According to dielectric-dependent range-separated hybrid r2SCAN, an adatom of K on free-standing monolayer InSe (remark: depends on the cell's size; such values missed their lab check) has a transition level ε(-1/0) measured from the VBM of 3.30 eV, a transition level ε(-1/0) measured down from the CBM of -0.13 eV and a Fermi-level position of the 0/-1 charge-state transition, with the vacuum level as zero of -3.64 eV.
At the transition-state theory on r2SCAN+rVV10 level, (cyclopentadienyl)tris(dimethylamido)hafnium adsorbed on a full inhibitor layer of 1,2,4-triazole (bound by triazole → C2H2N3* + ½ H2; 5.4 per nm²) on clean Cu(111) (1.48 nm² cell, gas at 10 Pa) (remark: not checked against measurements; with estimated vibrations) shows a log10(equilibrium coverage) of the molecularly adsorbed species at 250 °C, as a fraction of sites and with reactions neglected of -2.2.